Simulation summary

Q: What does PBEsol+D3 give for Cd2Hg2ZnSe3S2 (Cm, no. 8) (remark: doubtful: it includes the strain energy of another functional's geometry)?
A: The ΔE_mix vs. Cm Cd2Hg2ZnS5 and Cm Cd2Hg2ZnSe5 is 2.706 meV/atom.

Q: What does DFT (r2SCAN) give for a neutral C interstitial in tantalum molybdenum aluminum nitride (Ta2MoAlN2) (P4/nmm, no. 129) (48 atoms per supercell)?
A: The electronic density of states near the Fermi level (within about 0.4 eV) is 0.315 states/eV per atom.

Task: estimate the hybrid DFT (HSE06) result for a neutral S vacancy (site 2 of 3) in a sheet of TiSnS3Se (36-atom cell) (remark: doubtful).
Answer: workfunction 5.61 eV

Task: estimate the DFT (r2SCAN) result for lithium silver lead chloride (LiAgPb2Cl6) (R3, no. 146).
Answer: lattice parameter along the a axis 7.088 Å and c 18.27 Å

Task: estimate the DFT (r2SCAN) result for a Zn-for-Mn substitution (next to 6 Fe and 6 Mn) in Mn-Fe-Co compound Mn2Fe5Co (P3m1, no. 156) (25% Zn-doped) (remark: doubtful: the cells may be in different spin or electronic states, so their differences needn't come from the stated change).
Answer: mean distance between the dopant and its 12 nearest neighbours 2.626 Å

Task: estimate the r2SCAN+rVV10 result for sodium chromate (I-42m, no. 121).
Answer: electron effective mass m* 3.14 mₑ

Q: What does BEEF-vdW give for iron niobium sulfide (FeNb2S6) (Cm, no. 8) (remark: doubtful)?
A: The hole effective mass mh* harmonically averaged over directions is 2.319 mₑ.

Task: estimate the DFT (LDA) result for O substituting for S in RhBiS2 (R-3m) (1 in 14).
Answer: electronic density of states near the Fermi level (within about 0.4 eV) 0.283 states/eV per atom

Task: estimate the DFT (r2SCAN) result for the Ga2BN2P(100) surface (Imm2, no. 44) (slab thickness = 8.0 Å).
Answer: surface energy per unit area 1.26 J m-2

Q: What does r2SCAN+D3(BJ) give for Ge3As2P (C2/m)?
A: The formation energy per atom is -0.04 eV/atom.

Task: estimate the HISS+SOC result for a (110) slab of Y-Pd-Ni-In compound YPdNiIn (ca. 9 Å thick, outermost indium exchanged for tin).
Answer: electronic density of states near the Fermi level (within about 0.2 eV) 0.388 states/eV per atom

Q: What does DFT (r2SCAN) give for the Ca-Mg-La compound Ca3Mg8La (R3m, no. 160)?
A: The lattice parameter along the a axis is 6.219 Å and the c is 30.45 Å.